Computed values

Within BEEF-vdW on rescaled rev-vdW-DF2 geometries, Ga in place of one Al atom 4.7 Å below the Al-terminated θ-CuAl2(001) surface (remark: the same calculation in rev-vdW-DF2 missed its lab check on pure metals) is found to have a substitution energy of Ga for Al (Ga referenced to gas-phase GaH₃ minus 3/2 H₂, Al to solid Al) of -1.15 eV.

Within r2SCAN, an O atom (bonded to 3 Ga; to 2 In and 2 Ga without the defect; 2.94 Å from the defect) at interstitial H (charge +1; as a hydroxyl; nearest metals Ga at 2.3 Å, Ga at 2.5 Å, Zn at 2.7 Å, Ga at 3.3 Å and In at 3.3 Å) in amorphous mixed oxide of indium, gallium and zinc in the atomic proportions 2:1:2 (remark: such values missed their lab check; a learned potential made the glass; includes a lasting rearrangement of the glass) is found to have a ¹⁷O NMR quadrupolar coupling parameter C_Q of -2.32 MHz and a ηQ of 0.38.

CHCHCHCCHO(ads) → CCHCHCCHO(ads) + H(ads) on the Ir(111) surface was studied in harmonic transition-state theory on r2SCAN+rVV10//rev-vdW-DF2 (remark: the same calculation in rev-vdW-DF2 missed its lab check on barriers), where its log10(kf/s⁻¹) at 200 °C equals 8.7, its log10(kf/s⁻¹) at 300 °C equals 9.5, its log10(kf/s⁻¹) at 400 °C equals 10.2 and its log10 of the reverse reaction rate per site in s⁻¹ at unit coverages and 300 °C equals 7.4.

Within r2SCAN-D4//ωB97X-D3(BJ), the gas-phase ion-pair dissociation e⁻ + ZrCl₄(AsH₃) → ZrCl₃(AsH₃)⁺ + Cl⁻ + e⁻ (remark: not checked against measurements) is found to have a 0 K thermochemical threshold energy of 7.62 eV.

Within rev-vdW-DF2, MoH2Cp2 adsorbed on Mo(110) precovered with 1.1 (Cp) per nm² (periodic surface cell of 1.75 square nanometres) (remark: it may split as it lands) is found to have a d_min(Mo_ads-Mo_surf) of 2.70 Å, a nearest surface Mo distance from adsorbate C of 2.16 Å, a nearest surface Mo distance from adsorbate H of 1.92 Å, a longest intra-adsorbate Mo-C bond length of 2.44 Å, a max. C-C bond length (adsorbate) of 1.49 Å and a longest intra-adsorbate Mo-H bond length of 2.08 Å.

the gas-phase dissociation Ru(EtCp)Me(CO) → Ru(EtCp)(CO) + CH3 was studied in B2GP-PLYP-D3(BJ)//ωB97X-D3(BJ) (remark: not checked against measurements), where its energy required to break the bond at T = 0 K equals 2.61 eV.

the SiHF₂ + Cl⁺ + 2e⁻ channel in the electron ionization of gas-phase SiHF₂Cl was studied in PBE0-D3(BJ)//ωB97X-D3(BJ) (remark: not checked against measurements), where its 0 K thermochemical threshold energy equals 17.86 eV.

Within r2SCAN on r2SCAN+rVV10 geometries, a Cl atom (bonded to V; accepting an H bond from O; one of 3 alike) of intact adsorbed VOCl3 on α-cristobalite SiO₂(101) surface with 4.9 single silanol groups per nm² (θ = 0.61 nm⁻²) is found to have a Cl Bader charge (ground state) of -0.50 e, a Cl Bader charge (core-hole state, incl. hole charge) of 0.10 e and a change in adsorbate Bader electron population from the ground state to the core-hole state (overestimates electron transfer) of 0.10.

Within HSE06, the point defect Co_Hf in ordered Hf₀.₅Zr₀.₅O₂ [No. 7] (ordered alloy, ground-state structure in each charge state) (remark: the supercell may bias an open shell's anisotropy; not checked against measurements) is found to have a Fermi level above EV at which the stable charge state changes between -2 and -3, for a hydrostatic volume change of -1.5% of 5.554 eV, a Fermi level above EV at which the stable charge state changes between -2 and -3, for a hydrostatic volume change of +1.5% of 5.417 eV, a CTL (-2/-3) referenced to the valence band edge, -2% in-plane biaxial strain on (001) of 5.501 eV, a CTL (-2/-3) referenced to the valence band edge, +2% in-plane biaxial strain on (001) of 5.434 eV, a defect level E(-2/-3) − Ev, uniaxially stressed along [100] to -1% strain of 5.483 eV and a defect level E(-2/-3) − Ev, uniaxially stressed along [100] to +1% strain of 5.489 eV.

Within r2SCAN, HfO₂:(Al,F) in the polar Pca2₁ phase, 3.12% cation-site Al and 1.56% anion-site F (no applied stress, one quasirandom Hf₃₁AlO₆₃F supercell, single-domain homogeneous reversal, Pbcm-mediated, O crossing from one side of the cation planes to the other) (remark: not checked against measurements) is found to have a ferroelectric switching barrier of 173.8 meV per formula unit, an energy difference between the reversed and initial states at fixed dopant positions of 0.0 meV per formula unit and a spontaneous polarization Ps (half the switched charge along c) of 71.3 μC/cm2.

Within CCSD(T)//ωB97X-D3(BJ), the gas-phase dissociative ionization e⁻ + PHEt → PEt + H⁺ + 2 e⁻ (remark: not checked against measurements) is found to have a 0 K thermochemical threshold energy of 16.79 eV.

Within HSE06 (relaxed in HSE06), one N atom replacing one O atom in amorphous In-Ga-Zn oxide (In:Ga:Zn atomic ratio 4:2:3) (where the removed O had bonds to Ga (1.82 Å), Zn (1.97 and 2.02 Å) and In (2.26 Å)) (remark: a learned potential made the glass; not checked against measurements, and a related check on crystals missed; the RPA puts such levels lower in energy; one site in one model) is found to have a (−1/+1) CTL below the CBM of 0.94 eV.

monoclinic P21/c Hf₀.₅Zr₀.₅O₂ with 12.5% cation-site La doping and 3.12% of O sites vacant for charge compensation (lattice-matched to the polar phase's (001) plane under +2% biaxial strain, own minimum-energy orientation, cation disorder from a single Hf₁₄Zr₁₄La₄O₆₂ SQS) was studied in r2SCAN+rVV10, where its mean atomic charge of La from Bader analysis equals 2.15 e, its mean atomic charge of Hf from Bader analysis equals 2.71 e, its mean atomic charge of Zr from Bader analysis equals 2.67 e and its mean atomic charge of O from Bader analysis equals -1.35 e.

BaZrO₃ in its perovskite form ((110) film at +2% biaxial strain, space group Ibam, pseudocubic axes a ≤ b, single domain at 0 K and fixed strain) was studied in LDA (remark: not checked against measurements), where its isotropic average of the static dielectric tensor equals 60.0, its static relative permittivity along the film normal equals 46.9, its static k-value in the a direction equals 54.2, its static dielectric tensor component εbb equals 55.5 and its static k value in the c direction equals 70.3.

Within HSE06 (relaxed in HSE06) + transition-state theory with r2SCAN prefactors, an O vacancy in amorphous InGaZnO4 (mean over samples) (remark: a learned potential made the glass; not checked against measurements) is found to have a log10(D [cm²/s]) (q = +2, T = 100 °C) of -19.9, a log10(D [cm²/s]) (q = +2, T = 200 °C) of -15.9, a log10(D [cm²/s]) (q = +2, T = 300 °C) of -13.4 and a log10(D [cm²/s]) (q = +2, T = 400 °C) of -11.6.

C_Si–P_Si in β-Si₃N₄ [No. 176] (charge +1, Cs symmetry, local vibrational mode: the 5th highest of 5, in a phonon gap) was studied in r2SCAN (remark: its lab check passed, but had no case like this), where its ν_harm equals 799 1/cm and its harmonic frequency with ¹³C substituted for ¹²C at the defect C atom equals 798 1/cm.

The etch step CCl4(g) → CCl3 (on 2 Zr) + Cl (on 1 Zr), where the CCl3 is held only through its Cl, with no bond from its C to the surface (CCl4 breaking its C-Cl bond) on bare ZrN(100) (1.36 nm² cell) was studied in r2SCAN+rVV10 (remark: not checked against measurements; a far lower form of the product probably exists; its electronic state is in doubt), where its ΔE_rxn (separated reactants → product) equals -4.51 eV.

the reaction OH* → H* + O* on Ni/Si-terminated NiSi(010) (axes b < a < c) was studied in rev-vdW-DF2 (remark: not checked against measurements), where its ΔE of reaction with adsorbates at infinite separation equals -0.49 eV.

Within rev-vdW-DF2//r2SCAN+rVV10, the reaction Ru(dmbd)(CO)3 → Ru(dmbd)(CO)2* + CO (Ru(dmbd)(CO)3 = tricarbonyl(2,3-dimethylbutadiene)ruthenium) on AlN(0001) with three NH₂ and one NH₃ per four surface Al atoms (1.00 nm² periodic slab model) (remark: not checked against measurements; the polar slab has an unscreened field) is found to have a reaction energy from the separated reactants to the adsorbed products of 0.78 eV, an energy of the separated products relative to the separated reactants of 0.98 eV, a ΔEr for non-interacting reactants going to non-interacting products, with the surface annealed of 0.75 eV and a gaseous product desorption energy of 0.20 eV.

Within LAK + defect scattering theory, the point defect Nᵢ in CuAl [No. 12] (beta = 125°) (remark: not checked against measurements) is found to have an average residual resistivity per at.% over crystal directions, dilute limit of 17.3 μΩ cm per at.%.

the gas-phase reaction MoCl2(OiPr)3 → MoCl(OiPr)3 + Cl was studied in ωB97M(2)//PBE0-D3(BJ), where its bond dissociation energy at 298 K (as an enthalpy) equals 297.7 kJ/mol.

isolated Mn atom on defective free-standing ML 1T-PtSe₂ (one V_Se, upper Se sublayer) was studied in RPBE on r2SCAN+rVV10 geometries (remark: the same calculation in r2SCAN+rVV10 missed its lab check; the top is a crossing of two electronic states), where its ETS − E_free atom for penetration through the sheet equals -1.78 eV and its transition-state energy for passing through the sheet, relative to an adatom on the pristine sheet equals -0.35 eV.

Within r2SCAN+rVV10, polar orthorhombic (Pca21) Hf0.5Zr0.5O2 with Ca on 3.12% of the cation sites and compensating vacancies on 1.56% of the O sites ((001) film at -3% biaxial strain, one quasi-random Zr16Hf15CaO63 cell, uniform polarization reversal with the polar and spacer layers swapping roles) is found to have a V/N_cation at the transition state of 32.31 Å^3 and a computed energy gap (at the transition state) of 4.2 eV.

Mg on Si's site next to a vacancy of C in 4H-SiC [P63mc] (on the hexagonal site of C and the quasi-cubic site of Si, net spin 0 μB at charge 0 and 1 μB at charge -1) was studied in HISS (remark: such barriers missed their lab check, and real ones can be far lower), where its Marcus-theory energy barrier to electron capture, initial charge 0 equals 0.17 eV and its Marcus barrier height for hole trapping at the defect with charge -1 equals 2.08 eV.